| formula | space group | system | method | calculated band gap [eV] |
|---|---|---|---|---|
| intermetallic V2MoFe | Fm-3m | at the lattice parameters of V2CrFe | PBEsol | 0.0 |
| silver copper fluoride AgCuF6 | P312 | - | HISS | 3.3 |